DFT results

- Al2PtFe [#123]: r2SCAN ρλ along the worst axis 13.3 ×10⁻¹⁶ Ω m², degree of transport spin polarisation 56 %
- Cu3GeS4 [#121]: r2SCAN ρλ along the worst axis 21.6 ×10⁻¹⁶ Ω m²
- Bi4Pt3 [#12]: r2SCAN ρλ along the worst axis 22.8 ×10⁻¹⁶ Ω m²
- AuCa2Si3 [#69]: r2SCAN ρλ along the worst axis 106 ×10⁻¹⁶ Ω m²
- Ti2PS2 [#166]: r2SCAN+rVV10 ρλ along the worst axis 74.0 ×10⁻¹⁶ Ω m²
- Ce4ON3 [#65]: r2SCAN ρλ along the worst axis 22.3 ×10⁻¹⁶ Ω m²
- Ga2CaGe [#62]: r2SCAN ρλ along the worst axis 92.4 ×10⁻¹⁶ Ω m²
- ZnNi8 [#139]: r2SCAN ρλ along the worst axis 7.85 ×10⁻¹⁶ Ω m², degree of transport spin polarisation 65 %
- AlGa2Ti3 [#15]: r2SCAN ρλ along the worst axis 36.5 ×10⁻¹⁶ Ω m²
- Ca2Ir [C2/m]: r2SCAN ρλ along the worst axis 64.2 ×10⁻¹⁶ Ω m²
- NbTaSc2Ge2 [#115]: r2SCAN ρλ along the worst axis 30.4 ×10⁻¹⁶ Ω m², degree of transport spin polarisation 28 %
- Pt2ZrSi [Cmcm]: r2SCAN ρλ along the worst axis 36.7 ×10⁻¹⁶ Ω m²